When O₂ on Rh(111) in the presence of preadsorbed acac (1.9 ligands/nm²) (1.57 nm² cell, acac: acetylacetonate) is calculated with rev-vdW-DF2, the d_min(O–Rh), adsorbate O to surface Rh is 1.97 Å and the adsorbate O–O bond length is 1.44 Å.